Calculated properties

| crystal | case | functional | remark | result |
|---|---|---|---|---|
| decomposition of adsorbed SiCl3OCH(CH2N(CH3)2)(CH3) to adsorbed SiCl2OCH(CH2N(CH3)2)(CH3) and an adsorbed chlorine atom on the silicon-terminated (111) surface of NiSi2 | - | optB88-vdW//rev-vdW-DF2 | not checked against measurements | ΔE_rxn (species adsorbed separately) -0.91 eV |
| amorphous Si3N4 with 4.3 NH2 and 4.3 NH per nm² | reaction N-H* + MoO2Cl2 → N-MoO2Cl* + HCl at a full inhibitor layer of pinacolborane (bound by HBpin + H* → BC6H12O2* + H2; 1.7 per nm²), less one molecule per cell,, 1.16 nm² cell, gas at 10 Pa | transition-state theory on r2SCAN+rVV10 | not checked against measurements; its edge-sharing tetrahedra may be unusually reactive; one patch of a glass that a learned potential made; the slab has a lower form; with estimated vibrations | Ea(from adsorbed state, 400 °C) in the Arrhenius rate law 1.31 eV; log10(A / s⁻¹) for the reaction from the adsorbed state at 400 °C 13.2; log10 k_fwd (k_fwd in s⁻¹, adsorbed reactant) at 400 °C 3.4; log10 of the backward rate constant (s⁻¹) at 400 °C 10.3; Arrhenius desorption energy E_des of the gaseous product, T = 400 °C 0.49 eV; log₁₀ of the Arrhenius prefactor for desorption of the gaseous reaction product, in s⁻¹, at 400 °C 15.3 |